| formula | system | theory | remark | Bader charge Q_B (reacting Si, TS) [e] |
|---|---|---|---|---|
| α-cristobalite SiO2(101) with a single-silanol density of 4.9 nm⁻² | reaction O-H* + Si(OEt)4 + H2O → O-Si(OEt)3* + EtOH + H2O (first ligand exchange), 1.63 nm² cell | r2SCAN+rVV10 | charges from the smooth valence density | 3.22 |